According to optB88-vdW//rev-vdW-DF2, BHN(C(CH3)(NCH3))(CH3)* → BN(C(CH3)(NCH3))(CH3)* + H* on the Co(0001) surface (remark: not checked against measurements) has a reaction energy (each species adsorbed separately) of -0.35 eV.
According to r²SCAN+rVV10, the reaction RuCpEt(CO)2 → Ru(C5H5)Et(CO)* + CO* (RuCpEt(CO)2 = dicarbonyl(cyclopentadienyl)(ethyl)ruthenium) at a full inhibitor layer of acetylacetone (enol) (bound by Hacac → C5H7O2* + ½ H2; 2.5 per nm²), less one molecule per cell, on Ru (0001), bare (1.57 nm² supercell) (remark: not checked against measurements) has a reaction energy (from the separated reactants to the adsorbed products) of -1.70 eV.
At the r²SCAN+rVV10//rev-vdW-DF2 level, Mo(NH2)Br4* dissociation to Mo(NH2)Br3* and Br* on the Mo/N termination of β-Mo2N(001) (remark: this method puts whole depositions too far uphill; may include the slab's own magnetism) shows a reaction energy (each species adsorbed separately) of -0.99 eV.
According to rev-vdW-DF2, Al(CH3CH(CH2)CH3)F* → AlF* + CH3CH(CH2)CH3* on the Al/Ir-terminated IrAl(110) surface (remark: this method puts whole depositions too far uphill) has a reaction energy (each species adsorbed separately) of -0.06 eV.
At the r²SCAN+rVV10//rev-vdW-DF2 level, the H-elimination step cyclo[CCCHCHCHCH]* → cyclo[CCCCHCHCH]* + H* on an Mo(321) slab (remark: not checked against measurements) shows a reaction energy (each species adsorbed separately) of -0.18 eV.
According to optB88-vdW//r²SCAN+rVV10, the reaction HfCl4 → HfCl3* + Cl* at a full inhibitor layer of pyridine (bound by pyridine → C5H4N* + ½ H2; 4.7 per nm²), less one molecule per cell, on bare W(110) (1.48 nm² cell) (remark: not checked against measurements; the inhibitors move aside, over an unknown barrier) has a reaction energy (from the separated reactants to the adsorbed products) of -0.84 eV.
According to RPBE//r²SCAN+rVV10, the reaction toluidine → C7H8N* + H* (by N-H scission; toluidine = p-toluidine) on bare Cu(111) (0.88 nm² cell) (remark: not checked against measurements) has a reaction energy (from the separated reactants to the adsorbed products, with the surface annealed) of 1.42 eV.
According to RPBE//r²SCAN+rVV10, the etch step (*O)3Si(CH3) + HF(g) + HF(g) → (*O)3SiF + CH4(g) + HF(g) (HF replacing CH3, with a second HF as the proton's relay) on amorphous SiO2 with 4.1 Si-CH3 per nm² (at the Si that starts bonded to O at 1.62, O at 1.64, O at 1.67 and C at 1.85 Å, whose 1.85 Å bond breaks, 1.45 nm² cell) (remark: not checked against measurements; may include the release of crowding strain; one patch of a glass that a learned potential made; one site of one small amorphous model) has a reaction energy (from the separated reactants to the separated products) of -1.66 eV, a reaction energy (from the separated reactants to the adsorbed products, before desorption) of -1.60 eV and a desorption energy of both gaseous products of -0.07 eV.
At the rev-vdW-DF2//r²SCAN+rVV10 level, the reaction Ge-H* + Ge2H6 → Ge-GeH2(GeH3)* + H2 on Ge(100) (2×1) reconstructed surface with every dimer atom capped by one H (1.28 nm² supercell) (remark: not checked against measurements) shows a reaction energy (from the separated reactants to the adsorbed products) of -0.68 eV, a reaction energy (from the separated reactants to the separated products) of -0.65 eV and a desorption energy of the gaseous product of 0.03 eV.
At the optB88-vdW//r²SCAN+rVV10 level, the reaction [C4H12NSi]* + Ru(tmm)(CO)3 → [C4H12NSi]Ru(tmm)(CO)2* + CO (Ru(tmm)(CO)3 = tricarbonyl(trimethylenemethane)ruthenium) at a full inhibitor layer of bis(dimethylamino)dimethylsilane (bound by SiMe2(NMe2)2 + H* → SiC4H12N* + C2H7N; 3.1 per nm²) on amorphous Ta2O5 with 4.7 OH per nm² (1.27 nm² cell) (remark: not checked against measurements; one patch of a glass that a learned potential made; the slab has a lower form) shows a reaction energy (from the separated reactants to the adsorbed products) of 0.69 eV and a reaction energy (from the separated reactants to the separated products) of 0.95 eV.
According to rev-vdW-DF2, the reaction AlH3Br* + TaBr4* → TaHBr4* + AlH2Br* on the Al-terminated Al3Ta(110) surface (remark: this method puts whole depositions too far uphill) has a reaction energy (each species adsorbed separately) of 0.12 eV.
At the optB88-vdW//rev-vdW-DF2 level, the reaction HCl* → Cl* + H* on Ni/Si-terminated NiSi(010) (axes b < a < c) (remark: not checked against measurements) shows a reaction energy (each species adsorbed separately) of -1.58 eV.